Simulation summary

formula, space group, system, method, work function [eV]
YBeGe2, Cmcm, (011) surface, r²SCAN+rVV10, 3.74